[r2SCAN] Mg2ScSn3(010) surface (space group #65), 7.1 Å film: average nearest-neighbour interatomic distance = 3.089 Å, film thickness t from the outermost nuclear positions = 4.798 Å, smallest interatomic separation = 3.089 Å
[r2SCAN] Y2Rh2In (space group Immm), (010) surface, 5.8 Å film: average nearest-neighbour interatomic distance = 2.630 Å, film thickness t from the outermost nuclear positions = 4.580 Å, smallest interatomic separation = 2.481 Å